Formula & Space group & System & Method & Remark & Result & measured \\
\hline
hexagonal VTaN2 (11-20) surface & No. 187 & t_film = 7.2 Å & PET-MAD-S 1.6 (machine-learned potential) & - & E_surf 3.35 J/m^2 & - \\
galena (PbS) & - & (001) face, t_film = 8.8 Å & LDA & - & nearest-neighbor distance averaged over all atoms 2.831 Å; extent of the slab's atomic coordinates along the surface normal 5.679 Å; shortest interatomic distance 2.823 Å & - \\
rhombohedral GaAlO3 (11-20) surface & No. 161 & t_film = 7.3 Å & WC & - & ionisation energy 7.10 eV & - \\
tetragonal In4CuAg (100) surface & No. 97 & t_film = 13.5 Å & GGA-PBEsol & - & WF 4.09 eV & - \\
orthorhombic MoSiO4 & No. 65 & F incorporated on the O sublattice (FO) (next to 1 Si), x_F = 6.25% & GGA-PBEsol & doubtful: the cells may differ in a second way, such as a distortion that only some of them made, so their differences needn't come from the stated change & DOS within ~0.4 eV of EF 0.192 states/eV per atom & - \\
rhombohedral ZnSiN2 & No. 160 & S incorporated on the N sublattice (SN) (next to 1 Si), sublattice concentration 1/14 & LDA & - & substitutional energy 2.47 eV & - \\
K5NaAu2O2 & I4/mmm & - & r²SCAN & doubtful & hole conductivity effective mass (directional harmonic mean) 1.560 m₀ & - \\
orthorhombic Li4C2PN3 (110) surface & No. 38 & t_film = 8.0 Å & r²SCAN & doubtful: it includes the strain energy of another functional's geometry & E_surf 0.14 J/m^2 & - \\
tetragonal Ni3PdCo3Fe & No. 99 & - & GGA-PBE & doubtful & cell length c 7.136 Å & - \\
fluorite-type PtAl2 & Fm-3m & (110) surface, 6.3 Å film & optB86b-vdW & - & DOS within ~0.2 eV of EF 0.544 states/eV per atom & - \\
Ta4NbWC2N4 & Imm2 & - & PET-OMAD-S (machine-learned potential) & - & V/N 11.4 Å³/atom & - \\
trigonal Pd3P2S8 & No. 164 & Sn incorporated on the P sublattice (SnP), sublattice concentration 1/4 & SevenNet-l3i5+D3(BJ) (machine-learned potential) & - & substitutional energy 0.78 eV & - \\
trigonal HfSSe & No. 156 & 2D form, 2-layer stack & HSE06@PBE & - & computed band gap 1.44 eV & - \\
hexagonal Pd2Si (10-10) surface & - & t_film = 5.6 Å & GGA-PBEsol & doubtful & DOS within ~0.2 eV of EF 0.314 states/eV per atom & - \\
pseudocubic In2CdSe4 & - & - & HSE06@PBE & - & computed band gap 1.70 eV & band gap = 1.61 eV (pseudocubic, 300 K, indirect, optical) \\
Ta2Nb2CuAgAl10 & I4/mmm & neutral Al-on-Nb antisite, 32-atom cell, from the pure elements & PET-MAD-S 1.6 (machine-learned potential) & - & E_form 1.90 eV & - \\
monoclinic AuPt3La2Si4 & No. 5 & neutral La vacancy (VLa) (next to 2 Au, 8 Pt and 8 Si), 30-atom simulation cell, with respect to the elemental phases & r²SCAN & doubtful: it includes the strain energy of another functional's geometry & E_form 4.78 eV & - \\
LiNbF6 & R-3 & Ta substituting for Nb, 1 in 4 & GGA-PBEsol & - & cell length c 13.57 Å; average distance from the dopant site to its 6 nearest neighbors 1.911 Å & - \\
MgCdZnO3 & Cm & Ag substituting for Cd (site 1 of 2), 25% Ag & HSE & - & computed HOMO-LUMO gap 1.072 eV; total spin magnetic moment of the cell 1 μ_B; largest local magnetic moment (spin contribution) 0.381 μ_B & - \\
α-Si3N4 & - & C incorporated on the N sublattice (CN) (site 4 of 4), sublattice concentration 1/16 & vdW-DF2 & doubtful: it includes the strain energy of another functional's geometry & substitutional energy 3.41 eV & - \\
monoclinic Ga3Se2S & No. 8 & 2D form, 1 layer thick & PBE+D3(BJ) & - & ΔHf -0.56 eV per atom & - \\
K2TaNbO6 & R3m & - & HSE & doubtful: it includes the strain energy of another functional's geometry & E_mix (ref. KNbO3 and KTaO3, both R3m) 3.489 meV per atom & - \\
monoclinic ReMoS4 & No. 9 & - & r²SCAN+D3(BJ) & - & ΔHf -0.73 eV per atom & - \\
NaCl-type LiBr (001) surface & - & t_film = 13.5 Å & PET-OMat-S (machine-learned potential) & - & E_surf 0.09 J/m^2 & - \\